Calculated properties

Q: What does AMSET without the carriers' screening of phonons (r2SCAN's bands fitted to HSE06's, with spin-orbit coupling) give for GaGe2SbTe6 in P-31c?
A: The μp at 600 K from AMSET is 12 cm²/(V s), the AMSET-predicted Seebeck coefficient α at nh = 10¹⁹ cm⁻³ and T = 600 K is 514 μV K⁻¹, the AMSET hole mobility along the second-best axis at 600 K is 13 cm²/(V s), the hole POP scattering rate at 600 K (undoped crystal) is 137.7 per ps, the relative contribution of polar optical phonons to hole scattering in the pure crystal at 600 K is 86 % and the p-type power factor anisotropy at 600 K (AMSET, best-axis peak over worst-axis value at the same doping) is 1.8.

Q: What does AMSET without the carriers' screening of phonons (r2SCAN's bands fitted to HSE06's, with spin-orbit coupling) give for CuZnAuSiTe4 in No. 82 (temperature: 600, bands: hse06, carriers: holes, doping: 19)?
A: The μp at 600 K from AMSET is 71 cm²/(V s), the AMSET hole mobility along the second-best axis at 600 K is 65 cm²/(V s), the relative contribution of polar optical phonons to hole scattering in the pure crystal at 600 K is 92 %, the hole POP scattering rate at 600 K (undoped crystal) is 44.4 per ps, the μh (p = 10¹⁹ cm⁻³, 600 K, AMSET) is 56 cm²/(V s) and the p-type conductivity at p = 10¹⁹ cm⁻³ and 600 K (AMSET) is 90 S/cm.

Q: What does AMSET without the carriers' screening of phonons (r2SCAN's bands fitted to HSE06's, with spin-orbit coupling) give for AgP2 in P21/c (temperature: 600, bands: hse06, carriers: holes, doping: 19)?
A: The μp at 600 K from AMSET is 197 cm²/(V s), the AMSET hole mobility along the second-best axis at 600 K is 240 cm²/(V s), the relative contribution of polar optical phonons to hole scattering in the pure crystal at 600 K is 85 %, the hole POP scattering rate at 600 K (undoped crystal) is 18.1 per ps, the μh (p = 10¹⁹ cm⁻³, 600 K, AMSET) is 124 cm²/(V s) and the p-type conductivity at p = 10¹⁹ cm⁻³ and 600 K (AMSET) is 199 S/cm.

Q: What does AMSET without the carriers' screening of phonons (r2SCAN's bands fitted to HSE06's, with spin-orbit coupling) give for AgGa5S8 in P-42m?
A: The μp at 600 K from AMSET is 4 cm²/(V s), the maximum p-type power factor at 600 K from AMSET is 8.6 μW/(cm K²), the AMSET-predicted Seebeck coefficient α at nh = 10¹⁹ cm⁻³ and T = 600 K is 521 μV K⁻¹, the figure of merit zT at 600 K and optimal hole doping, using an assumed value of κl is 0.41, the AMSET hole mobility along the second-best axis at 600 K is 6 cm²/(V s) and the hole POP scattering rate at 600 K (undoped crystal) is 320.6 per ps.

Q: What does AMSET without the carriers' screening of phonons (r2SCAN's bands fitted to HSE06's, with spin-orbit coupling) give for MgNb4Se8 in F-43m (temperature: 600, bands: hse06, carriers: holes, doping: 19)?
A: The μp at 600 K from AMSET is 2 cm²/(V s), the AMSET hole mobility along the second-best axis at 600 K is 2 cm²/(V s), the relative contribution of polar optical phonons to hole scattering in the pure crystal at 600 K is 95 %, the hole POP scattering rate at 600 K (undoped crystal) is 216.6 per ps, the μh (p = 10¹⁹ cm⁻³, 600 K, AMSET) is 1 cm²/(V s) and the p-type conductivity at p = 10¹⁹ cm⁻³ and 600 K (AMSET) is 2 S/cm.

Task: estimate the AMSET without the carriers' screening of phonons (r2SCAN's bands fitted to HSE06's, with spin-orbit coupling) result for Ru2InGa4Al in No. 58 (temperature: 600, bands: hse06, carriers: holes, doping: 19).
Answer: μp at 600 K from AMSET 82 cm²/(V s), AMSET hole mobility along the second-best axis at 600 K 102 cm²/(V s), relative contribution of polar optical phonons to hole scattering in the pure crystal at 600 K 98 %, hole POP scattering rate at 600 K (undoped crystal) 74.8 per ps, μh (p = 10¹⁹ cm⁻³, 600 K, AMSET) 78 cm²/(V s) and p-type conductivity at p = 10¹⁹ cm⁻³ and 600 K (AMSET) 136 S/cm

Task: estimate the AMSET without the carriers' screening of phonons (r2SCAN's bands fitted to HSE06's, with spin-orbit coupling) result for Cd4SbP3 in Pc (temperature: 600, bands: hse06, carriers: holes, doping: 19).
Answer: μp at 600 K from AMSET 36 cm²/(V s), AMSET hole mobility along the second-best axis at 600 K 27 cm²/(V s), relative contribution of polar optical phonons to hole scattering in the pure crystal at 600 K 99 %, hole POP scattering rate at 600 K (undoped crystal) 89.2 per ps, μh (p = 10¹⁹ cm⁻³, 600 K, AMSET) 33 cm²/(V s) and p-type conductivity at p = 10¹⁹ cm⁻³ and 600 K (AMSET) 53 S/cm

Task: estimate the AMSET without the carriers' screening of phonons (r2SCAN's bands fitted to HSE06's, with spin-orbit coupling) result for ZrSnTe3 in No. 70 (temperature: 600, bands: hse06, carriers: holes, doping: 19).
Answer: μp at 600 K from AMSET 21 cm²/(V s), AMSET hole mobility along the second-best axis at 600 K 18 cm²/(V s), relative contribution of polar optical phonons to hole scattering in the pure crystal at 600 K 96 %, hole POP scattering rate at 600 K (undoped crystal) 137.1 per ps, μh (p = 10¹⁹ cm⁻³, 600 K, AMSET) 20 cm²/(V s) and p-type conductivity at p = 10¹⁹ cm⁻³ and 600 K (AMSET) 31 S/cm

Task: estimate the AMSET without the carriers' screening of phonons (r2SCAN's bands fitted to HSE06's, with spin-orbit coupling) result for Ir2HgZnIn4 in No. 84 (temperature: 600, bands: hse06, carriers: holes, doping: 19).
Answer: μp at 600 K from AMSET 97 cm²/(V s), AMSET hole mobility along the second-best axis at 600 K 61 cm²/(V s), relative contribution of polar optical phonons to hole scattering in the pure crystal at 600 K 96 %, hole POP scattering rate at 600 K (undoped crystal) 41.1 per ps, μh (p = 10¹⁹ cm⁻³, 600 K, AMSET) 90 cm²/(V s) and p-type conductivity at p = 10¹⁹ cm⁻³ and 600 K (AMSET) 178 S/cm

Q: What does AMSET without the carriers' screening of phonons (r2SCAN's bands fitted to HSE06's, with spin-orbit coupling) give for Hg2AsP3 in No. 7 (temperature: 600, bands: hse06, carriers: holes, doping: 19)?
A: The μp at 600 K from AMSET is 33 cm²/(V s), the AMSET hole mobility along the second-best axis at 600 K is 27 cm²/(V s), the relative contribution of polar optical phonons to hole scattering in the pure crystal at 600 K is 93 %, the hole POP scattering rate at 600 K (undoped crystal) is 86.5 per ps, the μh (p = 10¹⁹ cm⁻³, 600 K, AMSET) is 29 cm²/(V s) and the p-type conductivity at p = 10¹⁹ cm⁻³ and 600 K (AMSET) is 46 S/cm.